Calculated properties

According to r2SCAN+rVV10 with HSE06 band edges, substitutional Al on the Ge site in GeSeS in P2$_1$/c (remark: further charges may be stable) has a unpaired electrons (charge 0) of 1 and a unpaired electrons (charge -1) of 0.00. According to HSE06, a vacant Rh site in Sr$_6$YRh(BO$_3$)$_6$ in R$\bar{3}$ has a transition level above valence band (-2/-3) of 0.94 eV and a transition level below conduction band (-2/-3) of 3.45 eV. At the r2SCAN+rVV10 level, the (31-1) surface of Cs2Li3I5 in C2/m (ending in Li over Cs) shows a tensile surface stress averaged over directions of 0.0 N/m. According to r²SCAN, a (110)-oriented surface of orthorhombic bismuth metasilicate in Cmc2$_1$ (top layer Bi, then O, from the bulk band edges) has an ionization potential of 5.1 eV. At the r2SCAN+rVV10 level, the (001) surface of BaCu2Te2 in Pnma (ending in CuTe over Cu) shows an outer atoms move out from slab middle (Cu) of -0.49 Å and an outer atoms move out from slab middle (Te) of 0.07 Å. At the r2SCAN+rVV10 with HSE06 band edges level, an interstitial H atom in MgCdZn$_2$Se$_4$ in I$\bar{4}$2m shows a transition level above valence band (+1/-1) of 1.62 eV and a transition level below conduction band (+1/-1) of 0.81 eV. At the r2SCAN with HSE06 band edges level, a vacant Si site in beta-YDS in C2/m (remark: further charges may be stable) shows an emission width at 300 K (hole capture at charge -4) of 0.57 eV. At the PBE0 level, the complex formed by substitutional F on the O site and substitutional N on the O site in cubic yttrium(III) oxide in Ia$\bar{3}$ (remark: F_O–N_O(+5) may not be converged) shows a binding energy (positive if they attract) (F_O(+1) + N_O(+4) → F_O–N_O(+5)) of -1.12 eV. At the r²SCAN level, a random alloy of Mg0.35Zn0.65WO4 in P2/c shows a formation energy of -2.3 eV per atom. According to HSE06, a (100)-oriented surface of orthorhombic dicalcium silicide in Pnma (top layer Ca, then Ca and 2 Si, from the bulk band edges) has an ionization potential of 2.4 eV. At the r²SCAN level, a (100)-oriented surface of cubic antiperovskite manganese copper nitride (top layer MnCu, then Mn$_2$N and, on the other side, top layer Mn$_2$N, then MnCu) shows a mean surface energy of 1.56 J/m² and a mean tensile surface stress averaged over directions of 0.8 N/m. At the HSE06 level, the complex formed by substitutional Zr on the Al site and substitutional Zr on the Al site in corundum (aluminium oxide) shows a binding energy (positive if they attract) (Fermi level at the valence band's top) of -0.31 eV, a binding energy (positive if they attract) (Fermi level at mid-gap) of -0.31 eV, a binding energy (positive if they attract) (Fermi level at the conduction band's bottom) of 1.93 eV and a binding energy (positive if they attract) (between neutral defects) of 1.50 eV.